Computed values

* Sc6Rh5Al7 (P6_3/mcm, #193): DFT-r2SCAN Bader volume averaged over Sc sites 11.5 Å^3, Bader volume averaged over Rh sites 30.6 Å^3, Bader volume averaged over Al sites 11.0 Å^3
* Fe6GaGe (P4/mmm, #123): DFT-r2SCAN Bader volume averaged over Fe sites 11.5 Å^3, Bader volume averaged over Ga sites 13.1 Å^3, Bader volume averaged over Ge sites 14.8 Å^3
* BaZn2Si2O7 (Cmcm, #63): DFT-r2SCAN per-atom electron population of the occupied O(2p) states 5.3, VBM-referenced center of mass of the occupied O 2p partial DOS -2.68 eV
* YCI (C2/m): r²SCAN+rVV10 Y 4d PDOS at E_F (states/eV/Y atom) 0.59, C 2p PDOS at E_F (states/eV/C atom) 0.30, I 5p PDOS at E_F (states/eV/I atom) 0.068
* Ba2RhAg (Amm2, #38): DFT-r2SCAN L* value 76, a* (CIELAB colour) 2, CIELAB b* (+ yellow, − blue) 0.00, CIELAB chroma C* 2
* MnTeS (P3m1): r²SCAN+rVV10 V/N 21.8 Å^3/atom
* Y3CoGe2 (Pnma, #62): DFT-r2SCAN per-atom electron population of the occupied Y(4d) states 2.0, normalized first moment of the occupied Y 4d projected density of states about E_F -2.06 eV, per-atom electron population of the occupied Co(3d) states 7.9, normalized first moment of the occupied Co 3d projected density of states about E_F -1.92 eV, per-atom electron population of the occupied Ge(4s) states 1.4, normalized first moment of the occupied Ge 4s projected density of states about E_F -8.61 eV
* C14H7N4O12Rb (P-1): r²SCAN+rVV10 second-order elastic constant C24 2.0 GPa, second-order elastic constant C25 -2.3 GPa, second-order elastic constant C26 -4.3 GPa, second-order elastic constant C34 -0.6 GPa, second-order elastic constant C35 -1.4 GPa, second-order elastic constant C36 1.2 GPa
* C26H36N4O8Zn (P-1, #2): r²SCAN with spin–orbit coupling r2SCAN band gap with spin-orbit coupling 3.24 eV
* ZrTaNb4 (C2/m, #12): DFT-r2SCAN shear modulus of elasticity 24.7 GPa, Young's modulus E 70.3 GPa, ν 0.42, density 9.50 g cm⁻³, bulk modulus under hydrostatic loading 155 GPa, elastic anisotropy (universal index) 2.7
* Ce2SnAt2 (R-3m, #166): r²SCAN+rVV10 principal component of the electric field gradient at the tin site -0.25 ×10²¹ V/m², EFG asymmetry (Sn) 0.71, principal component of the electric field gradient at the astatine site 0.34 ×10²¹ V/m², EFG asymmetry (At) 0.01
* AmCm(PO4)2 (I-4m2, #119): r²SCAN shifted to the HSE06 gap optical absorption edge at 1 μm⁻¹ (direct transitions only) 3.49 eV, theoretical absorption threshold measured from the band-gap energy 0.05 eV, optical absorption edge at 10 μm⁻¹ (direct transitions only) 6.22 eV, direct optical absorption coefficient α at λ = 589 nm 0.00 per μm, theoretical maximum power conversion efficiency of a 0.5 μm thick solar cell from direct absorption 0.8 %
* AgTa2O6 (P4/mmm, #123): DFT-r2SCAN magnetic moment 0.11 Bohr magnetons per atom
* tachyhydrite (CaMg2Cl6·12H2O): r²SCAN+rVV10 principal component of the electric field gradient at the calcium site -0.24 ×10²¹ V/m², EFG asymmetry (Ca) 0.00, magnitude of the Ca quadrupole coupling constant 0.237 MHz, max. NQR freq. (Ca) 0.051 MHz, principal component of the electric field gradient at the magnesium site -0.102 ×10²¹ V/m², EFG asymmetry (Mg) 0.00
* LiCmMo2O8 (I-4, #82): DFT-r2SCAN heat of formation -2.55 eV per atom
* CoRhSn4 (I4/mcm, #140): DFT-r2SCAN Rh–Sn nearest-neighbor distance 2.78 Å, Co–Sn nearest-neighbor distance 2.83 Å